Q: What does ωB97M-V/SMD//B3LYP-D4 give for the second transition state for cleavage of the Sc–O bond in the Sc2O3 cluster model Sc(OH)2(H2O)-OSc(OH)2(H2O) by HF2⁻ in water (3 further explicit waters, etchant at 1 mol/L, a path on which the metal first binds the new group; at this point: Sc-F forms)?
A: The Wiberg bond order (WBO) of the scandium–oxygen bond to the leaving group is 0.47 and the Wiberg bond order of the Sc–F bond being formed is 0.10.